| compound | case | functional | remark | VBM depth below vacuum [eV] |
|---|---|---|---|---|
| BiSbS3 | nanosheet, +1.5% uniaxial strain in its plane, at right angles to a shortest lattice vector, other dimensions held | HSE06@PBE | doubtful | 6.37 |
| SnO | nanosheet | PW91 | - | 5.19 |
| WS2 | sheet, +0.5% uniaxial strain in its plane, at right angles to a shortest lattice vector | r²SCAN | - | 5.90 |
| GeSb2Se4 | sheet | HSE03 | doubtful: the step to a band edge, which was taken from another method's bands, may not hold here | 5.01 |
| Sn2SSe | nanosheet | rev-vdW-DF2 | doubtful | 4.56 |
| InSe | sheet | GGA-PBE | - | 5.44 |
| RuNiCl6 | nanosheet | AM05 | - | 6.05 |
| NbS2Cl2 | nanosheet, on the lattice of NbS2Br2 | rSCAN | - | 6.04 |
| GeSe | sheet | LDA | - | 4.41 |
| NbReS4 | nanosheet | GGA-PBEsol | - | 5.80 |
| In2Sb2STe5 | nanosheet | HSE06@PBE | doubtful | 5.66 |
| CoCrCl6 | nanosheet, +2% uniaxial strain along a shortest lattice vector | LDA | - | 6.37 |
| PtPdSe2S2 | nanosheet, +0.8% biaxial strain in its plane | GGA-PBE | doubtful: the cell may not be fully relaxed | 5.47 |
| AuGaBr4 | nanosheet | GGA-PBEsol | - | 5.53 |
| SnPbSSe | nanosheet, -0.75% biaxial strain in its plane | HSE06@PBE | doubtful | 4.77 |
| In5GaTe4Se2 | nanosheet, +2% biaxial strain in its plane | GGA-PBE | - | 5.43 |
| MoSSe | nanosheet, +3% biaxial strain in its plane | LAK | doubtful | 5.48 |
| CaCdCl4 | nanosheet, -1.5% uniaxial strain in its plane, at right angles to a shortest lattice vector | revPBE+D3 | - | 8.14 |
| CdZnBr4 | nanosheet | GGA-PBE | - | 7.01 |
| LiBiBr4 | nanosheet, +0.5% biaxial strain in its plane | LDA | - | 7.43 |
| Bi2GaSbTe6 | nanosheet | HSE06 | - | 5.43 |
| Hf3TiS8 | sheet, +1% biaxial strain in its plane | GGA-PBEsol | - | 6.22 |
| HfTiS6 | sheet, +2% biaxial strain in its plane | GGA-PBEsol | doubtful | 5.84 |
| Ti4SeS7 | nanosheet | HSEsol | - | 5.84 |
| WSeTe | nanosheet, +1% uniaxial strain along a shortest lattice vector | GGA-PBE | - | 4.80 |
| MoSeTe | nanosheet | HSE06 | doubtful: the step to a band edge, which was taken from another method's bands, may not hold here | 4.98 |
| HAlO2 | sheet, +1.2% uniaxial strain in its plane, at right angles to a shortest lattice vector | GGA-PBE | - | 5.75 |
| GeO | nanosheet | GGA-PBE | - | 5.33 |
| Sc2SbAsSe3Te3 | nanosheet | GGA-PBEsol | doubtful | 5.08 |
| Bi4S3Se3 | sheet | GGA-PBE | - | 6.17 |
| Sn2S3Se | nanosheet, +2% biaxial strain in its plane | LDA | doubtful | 6.59 |
| TiSn2S6 | nanosheet | TPSS | - | 6.53 |